Crystal; Space group; Functional; Calculated band gap [eV]
Cs2AgF5; P4/mmm; DFT-HSE06; 1.5
Y5CoZn4; P4/mmm; DFT-r2SCAN; 0.0
YCoIrSi2; I-4m2; DFT-r2SCAN; 0.0
C23H16; P-1; DFT-HSE06; 3.5
TaCoRhCu; Pmmm; DFT-r2SCAN; 0.0
Y2MgPtO6; P21/c; DFT-r2SCAN; 2.6
BaPtTe; P-6m2; DFT-HSE06; 0.0
ZnCrAsO6; P42nm; DFT-HSE06; 1.1